Computed values

HSE06 hybrid DFT run on Cu1 S1 Sb1 in Pnma, No. 62 finished: computed widest gap in the density of states around E_F = 0.710 eV, computed electronic gap between occupied and empty levels = 0.710 eV
r2SCAN+D3(BJ)-ATM run on As1 O7 Sr3 V2 in Cm, No. 8, closely spaced dopants (remark: doubtful: the reference from which the result counts may be unsound) finished: pairwise interaction energy ΔE_int (positive = repulsive) = -2.451 eV
vdW-DF-C09 run on Al1 Zn1 in P4/mmm, No. 123 finished: average DOS within approximately ±0.4 eV of the Fermi level = 0.321 states/eV per atom
r2SCAN meta-GGA run on Hf1 Mo1 N6 Ti4 in C2/m, No. 12 finished: unit-cell parameter a = 10.09 angstrom, unit-cell edge length b = 3.031 angstrom, unit cell dimension c = 8.650 angstrom
r2SCAN+D3(BJ) run on corundum-type titanium(III) oxide in R3̄c, No. 167, Cu_Ti defect, sublattice concentration 1/16 finished: average DOS within approximately ±0.4 eV of the Fermi level = 0.410 states/eV per atom
r2SCAN meta-GGA run on Ge2 Hf2 Mo1 in P4/mbm, No. 127 finished: V/N = 17.3 Å³/atom
GGA-PBEsol run on CaPb2O5 in P-1 finished: formation energy = -1.48 eV/atom
r2SCAN-L run on Ga5 Ru1 Y1 in P4/mmm, No. 123, Fe_Ru defect, sublattice concentration 1/4 (remark: doubtful: it includes the strain energy of another functional's geometry) finished: substitutional energy = 0.77 eV
GGA-PBEsol run on CrAl5 in C2/c finished: average DOS within approximately ±0.4 eV of the Fermi level = 0.371 states/eV per atom
PET-OMAD-S+D3(BJ) (machine-learned potential) run on Ga1 In4 N5 in Imm2, No. 44 finished: K_0 = 145 GPa
GW (G0W0 from r2SCAN) run on 9R-barium metasilicate finished: computed band gap = 5.87 eV
GGA-PBEsol run on MgCdS2 in P-4m2, (100) surface, 6.1 Å film finished: electron affinity = 3.74 eV